Computed values

CsLiPbTe2 in I-4m2 by r²SCAN → net magnetization 0.0 μB/atom
monoclinic Pb(OH)$_{4}$ in Pc, no. 7 by r2SCAN+rVV10 → net magnetization 0.0 μB/atom
ThRh2Zn2 in I4/mmm by GGA-PBE → net magnetization 0.0 μB/atom
tetragonal Ni$_{11}$Ge$_{2}$Te$_{4}$ in P4mm, no. 99 by r2SCAN+rVV10 (remark: the magnetic order is undecided) → net magnetization 0.0 μB/atom
CsIrS2 in R-3m by r²SCAN → net magnetization 0.0 μB/atom
triclinic NiMn(OH)$_{6}$ in P1, no. 1 by r2SCAN+U+rVV10 → net magnetization 0.0 μB/atom
monoclinic Na$_{14}$Bi$_{5}$ in C2/m, no. 12 by r²SCAN → net magnetization 0.0 μB/atom
orthorhombic CaO$_{6}$ in Fddd, no. 70 by r²SCAN → net magnetization 0.0 μB/atom